Simulation summary

Calculations on an In atom (neighbours O at 2.07, 2.09, 2.16, 2.17 and 2.21 Å; nearest metal Ga at 3.00 Å; 5.84 Å from the defect) at an O vacancy holding one H (charge 0; as H on metal; the missing O was bonded to 1 In, 1 Ga and 1 Zn; nearest metals Ga at 1.7 Å, Zn at 2.2 Å, In at 2.6 Å, Zn at 3.1 Å and Zn at 3.5 Å) in amorphous InGaZnO4 of low density (5.53 g/cm³) with r2SCAN (remark: not checked against measurements; a learned potential made the glass; this method's Ga and In couplings were 30 to 70% too small in two measured radicals; the isotropic part lacks core polarization; this form is never the stable one in HSE06) yield an isotropic ¹¹⁵In hyperfine coupling of 187 MHz, a principal ¹¹⁵In hyperfine value (smallest in size) of 183 MHz, a principal ¹¹⁵In hyperfine value (middle in size) of 183 MHz and a principal ¹¹⁵In hyperfine value (largest in size) of 195 MHz.